HSE gives an N dangling bond bonded to two Ga and one Al, close to the interface of Si$_3$N$_4$ on polar Al$_{0.25}$Ga$_{0.75}$N faces (1.0 Å into the Al0.25Ga0.75N from interface 2, the N face, (000-1), of Al0.25Ga0.75N against Si3N4, total charge 0, reaction: N• + H2 → N-H + H) (remark: one path at one site in one model; the dangling bond's spin starts on another atom; the bonds that change differ from those named; the released atom ends up bonded, not free; an end point may not be fully relaxed; more than one step, with one saddle converged; the path dips below its end; not checked against measurements) a reverse barrier of 0.61 eV.

transition-state theory on r2SCAN+rVV10 gives the reaction MoF6 → MoF4* + F* + F* (in which further bonds part too) on pristine TiC(100) (1.21 nm² cell, gas at 10 Pa) (remark: this method missed its lab check on sticking probabilities; a lower path may exist; other bonds change too; the saddle covers only part of the step; the saddle may be that of another motion) a log10 of the reverse rate constant in s⁻¹ (250 °C) of 8.2 and a log10 of the reaction probability per collision (250 °C) of 0.0.

vdW-DF2 gives SiCl$_4$ on the Ru(0001) surface covered by one monolayer of H occupying fcc threefold hollows (coverage 0.99 per nm², intact) (remark: not checked against measurements) an adsorption energy (negative if bound) of -0.37 eV.

r2SCAN+rVV10//rev-vdW-DF2 gives the reaction Mo((CH3)3CN)2(N(CH3)2)2(g) + 8/3 O3(g) → Mo(s) + 2 CH3C(CH2)CH3(g) + 4 CO2(g) + 7 H2(g) + 2 N2(g) (remark: this method missed its lab check, putting depositions too far uphill) an electronic reaction energy of -16.01 eV, a reaction free energy with each gas at 1 bar (200 °C) of -24.68 eV, a reaction free energy with each gas at 1 bar (300 °C) of -26.17 eV and a reaction free energy with each gas at 1 bar (400 °C) of -27.68 eV.